DFT results

Cs2SnP2 [Ibam] by r2SCAN+SOC => cell volume per atom 37.7 Å³/atom
Ga4PNSb2 [Amm2] by PBEsol => cell volume per atom 21.4 Å³/atom